First-principles data

With transition-state theory on PBEsol with r2SCAN+rVV10's prefactor, we obtain for a single Ni adatom on Cu(110) under 1.5% of biaxial tension (remark: not checked against measurements; the adatom is metastable, as it's lower once it enters or rearranges the surface) a hop frequency per pathway in the second easiest direction at 25 °C of 5.2e-17 s⁻¹, a hop frequency per pathway in the second easiest direction at 100 °C of 3.3e-11 s⁻¹, a hop frequency per pathway in the second easiest direction at 250 °C of 0.00013 s⁻¹ and a hop frequency per pathway in the second easiest direction at 400 °C of 0.62 s⁻¹.